Computed values

- GeSi5N8 (space group Pm), -1.2% biaxial strain in the (010) plane: PBEsol conduction-band effective mass 0.49 m0
- PbZrO3 (space group Amm2), +2% uniaxial strain along [010]: PBEsol conduction-band effective mass 0.33 m0
- SnSiS4 (space group C2): PBE+D3 conduction-band effective mass 0.67 m0
- trirutile-type magnesium tantalate, +1.2% uniaxial strain along [001]: PBEsol (remark: doubtful: the k-points may have missed a band edge, or a crossing of bands) conduction-band effective mass 1.24 m0
- Lu2CH2 (space group I-4m2): r2SCAN conduction-band effective mass 1.49 m0
- AlBN2 (space group Pmm2), at 1.5 GPa: r2SCAN+rVV10 conduction-band effective mass 0.48 m0
- GaB4P5 (space group Cm), +1.2% shear strain between [001] and [010]: GFN1-xTB (tight binding) (remark: doubtful) conduction-band effective mass 0.43 m0
- GeBiSbSe4 (space group Cm): optB88-vdW conduction-band effective mass 0.31 m0
- InSc6N7 (space group R-3m), +2.25% uniaxial strain along [11-20]: PBE (remark: doubtful: the gap is so narrow that the bands may be inverted) conduction-band effective mass 0.36 m0
- Al3P2As (space group Imm2): revPBE (remark: doubtful) conduction-band effective mass 0.33 m0
- TiAl2PbO6 (space group R32): PBEsol (remark: doubtful) conduction-band effective mass 1.92 m0
- Zn6S5Te (space group Cm), +2% uniaxial strain along [100], other dimensions held: PBE conduction-band effective mass 0.14 m0
- CuSbBr2I2 (space group P2/m), at 1.5 GPa: r2SCAN+D3(BJ) (remark: doubtful) conduction-band effective mass 0.54 m0
- WO3 (space group P4/nmm), +4.5% shear strain between [001] and [110]: WC (remark: doubtful) conduction-band effective mass 0.24 m0 [measured: unstrained WO3 (P21/c): electron mass = 0.9 m_e (298 K, approximate value)]
- Na2Hf3Cl8 (space group R3m): PBEsol conduction-band effective mass 0.90 m0
- Zn2MgSe3 (space group P3m1): PBEsol conduction-band effective mass 0.11 m0